Simulation summary

Compound	Case	Method	Remark	Increase in Gibbs energy at 25 °C across the pair of points setting the barrier in ωB97M-V [kJ/mol]
breaking of the Ge-Si bond in a cluster model of SiGe, GeH2(SiH3)-SiH3, on reaction with HF in the aqueous phase	1 further explicit water, etchant at 1 mol/L, direct path with no adduct	B3LYP-D4/C-PCM	this method missed its lab check; a lower path may exist; ωB97M-V's barriers for Ge and SiGe are far above those from measured etch rates	254.7
HF2⁻-mediated Si–N bond breaking in the Si(OH)3-NH2 cluster model of silicon nitride in water	no further explicit waters, etchant at 1 mol/L, associative path	B3LYP-D4/C-PCM	this method missed its lab check; with so few waters the barrier may be far off; ωB97M-V's Si-N barriers are far below those from measured etch rates	73.2